When Nb2O6PbSr (Fm-3m, cubic) is calculated with LDA, the bulk modulus is 211 GPa.

When Cd4STe3 (P-43m, cubic) is calculated with RPBE, the bulk modulus is 32 GPa.